Calculated properties

Compound	Symmetry	Case	Theory	Remark	Result
gaseous iPr-amd	-	name: the neutral radical of the N,N'-diisopropylacetamidinato ligand	r2SCAN-D4//ωB97X-D3(BJ)	this method's mean absolute error is over its lab check's limit	EA_adiab 1.79 eV
H/Si(001)-(2×1), H-covered everywhere but the reaction site	-	reaction Si2H6(g) → SiH3* + SiH3* (dissociative adsorption) at the two atoms of one dimer (bare Si and bare Si), 2.36 nm² surface cell	transition-state theory on r2SCAN+rVV10	this method missed its lab check on barriers	log10 of the surface reaction rate constant in s⁻¹, starting from the adsorbed state, at 800 °C 10.7; log10 of the surface reaction rate constant in s⁻¹, starting from the adsorbed state, at 1000 °C 11.1
abstraction reaction SiCl4 + CH3 → SiCl3 + CH3Cl in the gas phase	-	-	transition-state theory with Eckart tunneling on PW6B95-D3(BJ)//ωB97X-D3(BJ)	-	log10 of the high-pressure-limit rate constant (cm³ molecule⁻¹ s⁻¹) at 100 °C -27.9; log10 of the high-pressure-limit rate constant (cm³ molecule⁻¹ s⁻¹) at 200 °C -24.6; log10 of the high-pressure-limit rate constant (cm³ molecule⁻¹ s⁻¹) at 300 °C -22.4; log10 of the high-pressure-limit rate constant (cm³ molecule⁻¹ s⁻¹) at 400 °C -20.8
metathesis reaction TiCl4 + Si2H6 → TiHCl3 + SiH3SiH2Cl in the gas phase	-	-	PW6B95-D3(BJ)//ωB97X-D3(BJ)	not checked against measurements	ΔH‡ (298 K, singlet path, vs. separated reactants) 110.1 kJ mol⁻¹
the fourth transition state in the aqueous cleavage of the Si-Si bond of SiH-Si at a corner of a ten-atom cage cut from silicon and capped with H, as on a (111) face (a cluster model of silicon) by F⁻	-	3 further explicit waters, etchant at 1 mol/L, associative path; at this point: H transfer	ωB97M-V/SMD//B3LYP-D4	-	q_IAO(central Si) 0.78 e; q_IAO(leaving Si) -0.07 e
all-amorphous Al2O3-on-InGa3Zn2O8 stack	-	Ga atom (bonded to 4 O at 1.79 to 2.09 Å and 1 Cl at 2.52 Å; bonded to the added Cl; 0.5 Å into the amorphous InGa3Zn2O8 from the interface) at an O vacancy with added Cl (charge +1; 0.8 Å into the amorphous InGa3Zn2O8 from the interface) in a stack	HSE06 ΔSCF	atoms' shifts narrowly missed their lab check; one small model of the interface	ΔEB(Ga 2p) referenced to the average line position inside the a-InGa3Zn2O8 layer without the defect 0.95 eV
Al3Ni5	Cmmm, #65	anti-site disordering, degree of long-range order η = 0.76, 1 for perfect order, 0 for a random alloy	r2SCAN on PBEsol geometries	a cell changed shape, which a film might not allow	DOS at EF 0.52 states/(eV atom); energy per atom relative to the perfect crystal 0.091 eV per atom
gaseous NbI3	-	-	PBE0-D3(BJ)	-	molecular dipole moment 0.93 D; energy of the highest occupied molecular orbital -6.18 eV; calculated HOMO-LUMO separation 2.49 eV; ZPE correction to the electronic energy 4.7 kJ mol⁻¹; S⦵(298 K) 404 J/(mol K); wavenumber of the strongest IR-active mode in the harmonic approximation 236 1/cm
HNEtMe adsorbed on α-cristobalite SiO2(101) with 2.4 OSiMe3 and 2.4 OH per nm²	-	non-dissociative adsorption, θ = 0.61 nm⁻²	r2SCAN+rVV10	distant slab atoms move, so it may depend on the cell's size; one of several forms of this termination	surface deformation energy 0.45 eV; molecular deformation energy on adsorption 0.04 eV; interaction energy (E_int) of the distorted fragments, adsorbate and surface -1.21 eV; change in nonlocal dispersion energy on adsorption -0.39 eV
FE BaTiO3 (tetragonal, P4mm, (001) orientation) between the Ni-terminated faces of two NiAl(001) electrodes shorted together	-	16 cation planes thick, ending in TiO2 below and BaO above, CsCl-type NiAl strained to fit the film, abrupt single-domain model, polarized toward the top interface, planes counted from the interface that the polarization points away from	r2SCAN+rVV10	not checked against measurements	PDOS of cation plane 7 at the Fermi level 6.4e-05 per eV per cation; PDOS of cation plane 8 at the Fermi level 6.7e-07 per eV per cation; PDOS of cation plane 9 at the Fermi level 1.3e-05 per eV per cation; PDOS of cation plane 10 at the Fermi level 2.5e-07 per eV per cation; PDOS of cation plane 11 at the Fermi level 7.2e-05 per eV per cation; PDOS of cation plane 12 at the Fermi level 4.5e-06 per eV per cation
InGaZnO4 with an amorphous structure	-	Ga atom (bonded to 5 O; 3.85 Å from the defect) at an O vacancy holding two H (charge 0; as two H on metals; the missing O was bonded to 3 In and 1 Zn; nearest metals Zn at 1.9 Å, In at 2.2 Å, In at 2.2 Å, In at 2.3 Å and Zn at 3.0 Å)	LAK on r2SCAN geometries	such values missed their lab check; a learned potential made the glass	⁷¹Ga C_Q 10.2 MHz
gas-phase dissociation WF6(SMe2) → WF5(SMe2) + F	-	-	PBE0-D3(BJ)//ωB97X-D3(BJ)	not checked against measurements	bond dissociation energy D_0 3.83 eV
amorphous In-Ga-Zn oxide (In:Ga:Zn = 5:1:3)	-	O atom (bonded to 3 In and 1 Zn; 3.21 Å from the defect) at an O vacancy holding two H (charge 0; as two H on metals; the missing O was bonded to 2 In and 1 Zn; nearest metals In at 2.1 Å, In at 2.1 Å, Zn at 2.2 Å, In at 3.2 Å and Zn at 3.2 Å)	r2SCAN	such values missed their lab check; a learned potential made the glass	nuclear quadrupole coupling constant C_Q of ¹⁷O 3.24 MHz; electric-field-gradient (EFG) asymmetry η 0.76
O-site vacancy at the (010)-plane 180° domain wall in Pca2₁ orthorhombic Hf0.5Zr0.5O2	-	with the tetragonal pattern reversed and the polar layers in register, which is locally Pbca, cations ordered in planes that alternate along c, at +1% biaxial strain across the polar axis, charge +2, defect at (0.25, 0.25, 0.25) of the non-polar parent's cell, 4-fold O site, one defect per 53 Å² of wall, wall moving with oxygen crossing the cation plane	LDA on r2SCAN+rVV10 geometries	not checked against measurements	domain-wall motion barrier without the defect, for the same wall area 0.783 eV
β-Ga2O3	C2/m, #12	O–O defect pair (O_i–O_i), charge +2, at a 3-fold site of O, C1 symmetry, atom: the other of the defect's two O, with 2 O as neighbours	r2SCAN	-	bond angle O-O-O 107 degrees
a shorted capacitor of wurtzite AlN (0001) between NiSi2(110) electrodes	-	8 cation planes thick, fluorite-type NiSi2 strained to fit the film, abrupt single-domain model	HSE06 band edges on the r2SCAN+rVV10 line-up	this method missed its lab check; an electrode reconstructed	electron barrier Φe at the interface with negative bound polarization charge 1.94 eV; electron injection barrier at the electrode to which the polarization points 2.63 eV; hole barrier height for polarization directed away from the interface 3.74 eV; depth of the valence-band maximum below the electrode Fermi level (P toward the interface) 3.06 eV